Task: estimate the result of a collision-limit estimate on PBE0-D3(BJ) for the gas-phase reaction InMe2(CF3) → InMe(CF3) + Me (remark: not checked against measurements).
Answer: log10 of an upper bound on the high-pressure rate constant in s⁻¹ (200 °C) -10.4, log10 of an upper bound on the high-pressure rate constant in s⁻¹ (300 °C) -5.4 and log10 of an upper bound on the high-pressure rate constant in s⁻¹ (400 °C) -1.9

Task: estimate the HSE06 on r2SCAN geometries result for an O atom (bonded to 4 Zn; 2.92 Å from the defect) at an O vacancy holding two H (charge +2; as one H on metal and a hydroxyl; the missing O was bonded to 4 Zn; nearest metals Zn at 1.9 Å, Zn at 2.0 Å, Zn at 2.2 Å, Zn at 2.4 Å and Zn at 2.7 Å) in indium zinc oxide (amorphous, 1 In per 5 Zn) (remark: such values missed their lab check; a learned potential made the glass).
Answer: quadrupole coupling C_Q of ¹⁷O 2.65 MHz

Task: estimate the DFT (r2SCAN) result for an O atom (bonded to 2 Ga and 1 Zn; 2.78 Å from the defect) at an O vacancy holding one H (charge +1; as H on metal; the missing O was bonded to 2 Ga and 2 Zn; nearest metals Ga at 1.7 Å, Ga at 2.2 Å, Zn at 2.5 Å, Zn at 2.5 Å and Zn at 2.9 Å) in amorphous Ga-Zn oxide (Ga:Zn = 2:1) (remark: not checked against measurements; a learned potential made the glass; without the cell's charged background, about 0.2 eV higher per unit of positive charge; with the core hole its sign may differ).
Answer: initial-state O 1s binding-energy shift (relative to its element's mean in the defect-free film) 0.07 eV and initial-state O 1s binding-energy shift (relative to the same atom without the defect) 0.43 eV

Task: estimate the RPBE on rescaled rev-vdW-DF2 geometries result for outward diffusion of S at the Ru(0001) surface (1.7 S atoms/nm², from its most stable site 2.15 to 4.3 Å deep to that on the surface) (remark: not checked against measurements; metastable, as a structure with a displaced host atom lies lower; the saddle leads to a state with a displaced host atom; not the effective barrier, as the route passes a lower minimum that would trap the atom).
Answer: energy of the saddle point relative to the starting site (without zero-point energy) 0.10 eV

Task: estimate the DD-RSH-CAM result for interstitial Au in ZrSiO4 (I41/amd) (remark: a lower state may be missing; the guest may have taken a host atom's site; the carriers may be the host's own; a further charge may be stable; this method missed its lab check).
Answer: lowest stable charge -1 e

Task: estimate the ωB97M-V/SMD//B3LYP-D4 with 12 explicit outer waters result for aqueous-phase [Au(C2H3N3)2(H2O)2]3+ (square planar, singlet, ligand bound by 2 ring N, protonated at ring N ×2; ligand, in any protonation state: 1,2,4-triazole).
Answer: total intrinsic atomic orbital charge on the outer waters 0.65 e

Task: estimate the transition-state theory with Eckart tunneling on PBE0-D3(BJ)//ωB97X-D3(BJ) result for the protolytic cleavage of a ligand from InCl3 by CH3C(O)OH yielding In(CH3C(O)O)Cl2 and HCl in the gas phase (remark: the same calculation in ωB97M-V missed its lab check on rates; overstated, as the saddle lies below the reactants).
Answer: log10 of the rate constant in cm³ molecule⁻¹ s⁻¹ (100 °C, high-pressure limit) -13.7, log10 of the rate constant in cm³ molecule⁻¹ s⁻¹ (200 °C, high-pressure limit) -13.9, log10 of the rate constant in cm³ molecule⁻¹ s⁻¹ (300 °C, high-pressure limit) -13.9 and log10 of the rate constant in cm³ molecule⁻¹ s⁻¹ (400 °C, high-pressure limit) -13.9

Task: estimate the harmonic transition-state theory on rev-vdW-DF2 result for the reaction CH3CH(CH3)OH* → CH3CH(CH3)O* + H* on Ir(111) precovered with 1.9 (EtCp) per nm² (1.61 nm² cell) (remark: this method missed its lab check on clean surfaces' barriers; may be too fast, as any rise to the separated fragments isn't counted).
Answer: log10 of the forward rate constant in s⁻¹ (200 °C) 8.4, log10 of the forward rate constant in s⁻¹ (300 °C) 9.0 and log10 of the forward rate constant in s⁻¹ (400 °C) 9.5

Q: What does RPBE on rescaled r2SCAN geometries give for O trapped at a vacancy of Ti in Ti2CN (I41/amd) (O next to 5 Ti, host C displaced off the lattice sites, including the vacancy's formation, O taken from O2 gas, removed Ti referred to the pure element) (remark: not checked against measurements)?
A: The solution energy (without zero-point energy) is 2.09 eV and the solution energy (with zero-point energy from r2SCAN) is 2.12 eV.

Q: What does rev-vdW-DF2 on r2SCAN+rVV10 geometries give for one H2O molecule in BSG dielectric containing four boron atoms per 15 silicon atoms (represented by Si30B8O72) (bottleneck geometry for a single cell: centre to nearest atom of the empty glass 2.09 Å, shortest guest–glass separation H···O 1.78 Å) (remark: not checked against measurements; the glass is a bond-switching model; what the saddle joins is unconfirmed; the barrier is only a lower bound for its path; a lower path may be missing)?
A: The barrier to permeation (highest point of the easiest path through the glass, relative to the free gas) is 0.24 eV and the barrier to diffusion (highest point of the easiest path through the glass, relative to the lowest site) is 0.69 eV.

Task: estimate the PBEsol on r2SCAN geometries result for Sn diffusion via vacancies in molybdenum hemicarbide (Pbcn, #60) (substituting for Mo, with an Mo vacancy partner, cell setting a < c < b) (remark: not checked against measurements; the host rearranges differently round the pair and the lone vacancy).
Answer: solute-vacancy binding energy (positive if they attract) 1.49 eV

Task: estimate the DFT-LDA result for Ga-substituted polar orthorhombic Hf0.25Zr0.75O2 with Ga on 12.5% of cation sites and 3.12% of the O sites vacant to compensate it (zero external stress, single Zr21Hf7Ga4O62 SQS cell, lowest-lying free (unconstrained) switching path found, 32-f.u. cell) (remark: not checked against measurements; the polar phase is strongly distorted).
Answer: switching barrier 61.3 meV per formula unit

Task: estimate the DFT (r2SCAN) result for Hf on La's site next to interstitial H in hexagonal La2O3 (P-3m1) (charge 0, on the O site with 4 La at 2.37 to 2.45 Å, atom: O with 4 La at 2.31 to 2.59 Å and 3 O at 2.86 to 2.87 Å, part of the defect).
Answer: Bader charge of O (ground state) -1.36 e

Task: estimate the BEEF-vdW on rev-vdW-DF2 geometries result for an ordered monolayer of the amine C4H11N (R-NH2 → RNH2*, R = butyl) on bare NiAl(110) (4.33 molecules per nm², 1 per cell) (remark: not checked against measurements).
Answer: reaction energy per molecule (from the uncoated surface and the gas, negative if favourable) -0.71 eV and work function of the uncoated surface 4.93 eV

Task: estimate the transition-state theory on rev-vdW-DF2//r2SCAN+rVV10 result for the reaction O-H* + AlMe2Cl → O-AlMe2* + HCl (first ligand exchange) on hydroxylated Al2O3(0001) of the α phase, with 15.3 bridging OH groups per nm² (A_cell = 1.37 nm²) (remark: r2SCAN+rVV10 missed its lab check on barriers; a lower path may exist; the products lie above the transition state; the saddle may be that of another motion).
Answer: log10 of the rate of crossing the barrier in s⁻¹ (from the gas at 1 Torr, per free site, 400 °C) 4.1, log10 of the rate constant of crossing the barrier in s⁻¹ (from the adsorbed state, 100 °C) -2.1, log10 of the rate constant of crossing the barrier in s⁻¹ (from the adsorbed state, 200 °C) 1.3, log10 of the rate constant of crossing the barrier in s⁻¹ (from the adsorbed state, 300 °C) 3.5 and log10 of the rate constant of crossing the barrier in s⁻¹ (from the adsorbed state, 400 °C) 5.0

Task: estimate the RPBE ΔSCF on r2SCAN+rVV10 geometries result for a Ge atom (bonded to 4 N) of intact adsorbed Ge(NMe2)4 on pristine Cu(111) (at a coverage of 1.14/nm²) (remark: its lab check passed, but had no case like this; a 3p hole stands in for the 3d one; the hole is probably overscreened in this small cell).
Answer: core-level Ge 3d5/2 binding energy (from the Fermi level, calibrated to one measured line) 31.79 eV